First-principles data

Calculations on the N–Au complex (N_Si–Au_Si) in diamond cubic silicon (charge 0, spin 1, about C3v symmetry, nucleus: Si with 4 Si at 2.35 to 2.36 Å, 5.92 Å from the atom with the most spin, mean of 6 alike) with HSE06 (remark: the ground state is unsure) yield a Voronoi atomic spin population ρ of 0.033 electrons, a s contribution to the site's PAW-sphere spin magnetisation of 0.003 electrons, a l = 1 component of the spin population in the atom's PAW sphere of 0.013 electrons and a d-projected spin magnetization within the atom's PAW sphere of 0.001 electrons.